{"formula": "monoclinic Zr5TaAl3C3", "sg": "No. 8", "xc": "r2SCAN", "mean separation ⟨d⟩ between zirconium and its 3 closest neighbors [Å]": 2.298, "mean separation ⟨d⟩ between tantalum and its 3 closest neighbors [Å]": 2.160}
{"formula": "cubic ZrNbVW", "sg": "No. 216", "xc": "r2SCAN+D3(BJ)", "electronic DOS in a window of about ±0.2 eV centered on the Fermi energy [states/eV per atom]": 1.406, "average Fermi velocity [10⁵ m/s]": 4.325, "intraband plasma frequency ωp (isotropic average) [eV]": 6.852, "mean ρ0 × λ over crystal directions [10⁻¹⁶ Ω m²]": 5.199}
{"formula": "triclinic LiCdBO3", "sg": "No. 2", "xc": "HSE06", "calculated smallest direct gap [eV]": 4.276}
{"formula": "hexagonal RbCdCl3", "sg": "No. 194", "xc": "rev-vdW-DF2", "remark": "doubtful", "hole effective mass (harmonic mean over directions) [m_e]": 1.219}